DFT results

Within MACE-MPA-0 (machine-learned potential), FeNi6 (I4/mmm) is found to have a lowest optical phonon at the zone centre (negative if imaginary) of 95.74 cm⁻¹.
intermetallic RuRh2Co (P4/mmm, no. 123) was studied in PBEsol, where its lowest optical phonon at the zone centre (negative if imaginary) equals 143.8 cm⁻¹.
Within SevenNet-l3i5 (machine-learned potential), intermetallic La3PdZn (C2/m, no. 12) is found to have a lowest optical phonon at the zone centre (negative if imaginary) of 13.97 cm⁻¹.
Ga3AlP2Sb2 (P3m1) was studied in PBEsol, where its lowest optical phonon at the zone centre (negative if imaginary) equals 39.45 cm⁻¹.